| Crystal | Case | Functional | Remark | Pt 4f7/2 core-level binding energy (CLBE, Fermi-level reference, aligned to one measured peak) [eV] | Pt 4f7/2 CLS relative to the substrate component [eV] |
|---|---|---|---|---|---|
| bare Pt(111) | surface Pt atom (bonded to 9 Pt, and to Cl of the adsorbate; level with the adsorbate-free surface's top heavy atom) beside reacted SiHCl3 (split into Cl3Si (on Pt) and H (on Pt)), coverage 0.94 per nm² | RPBE ΔSCF on r2SCAN+rVV10 geometries | its lab check passed, but had no case like this; other products may be lower | 70.84 | -0.22 |